When Mg2 Rb1 Sb2 (I4/mmm) is calculated with r2SCAN, for the best-conducting or the mean polarisation, the threshold energy for interband transitions to give ε″ = 1 (most conductive or averaged polarisation) is 0.43 eV.
When Ba2 N1 (R-3m) is calculated with r2SCAN+D3, for the best-conducting or the mean polarisation, the threshold energy for interband transitions to give ε″ = 1 (most conductive or averaged polarisation) is 0.34 eV.
We ran r2SCAN, for the best-conducting or the mean polarisation on Cl3 Zr1 (R-3c) and found that its threshold energy for interband transitions to give ε″ = 1 (most conductive or averaged polarisation) is 4.97 eV and its lowest plasmon energy (best-conducting or mean polarization) is 2.40 eV.
We ran r2SCAN+rVV10, for the best-conducting or the mean polarisation on Ba1 Cu2 K1 P2 (P-3m1) and found that its threshold energy for interband transitions to give ε″ = 1 (most conductive or averaged polarisation) is 0.47 eV and its lowest plasmon energy (best-conducting or mean polarization) is 11.98 eV.
When Nb2N3 (P-4m2) is calculated with r2SCAN, for the best-conducting or the mean polarisation, the threshold energy for interband transitions to give ε″ = 1 (most conductive or averaged polarisation) is 1.14 eV and the lowest plasmon energy (best-conducting or mean polarization) is 1.07 eV.
We ran r2SCAN+rVV10, for the best-conducting or the mean polarisation on Na1 Se2 Sn1 (R-3m) and found that its threshold energy for interband transitions to give ε″ = 1 (most conductive or averaged polarisation) is 1.64 eV and its lowest plasmon energy (best-conducting or mean polarization) is 1.14 eV.
When Mo2 Na1 S4 (C2/m) is calculated with r2SCAN, for the best-conducting or the mean polarisation, the threshold energy for interband transitions to give ε″ = 1 (most conductive or averaged polarisation) is 0.67 eV and the lowest plasmon energy (best-conducting or mean polarization) is 0.62 eV.
When Ta2 Te6 W1 (P3m1) is calculated with r2SCAN, for the best-conducting or the mean polarisation, the threshold energy for interband transitions to give ε″ = 1 (most conductive or averaged polarisation) is 0.53 eV and the lowest plasmon energy (best-conducting or mean polarization) is 19.19 eV.
When Ac1 Bi1 I1 (Cmcm) is calculated with r2SCAN+rVV10, for the best-conducting or the mean polarisation, the threshold energy for interband transitions to give ε″ = 1 (most conductive or averaged polarisation) is 0.42 eV and the lowest plasmon energy (best-conducting or mean polarization) is 11.14 eV.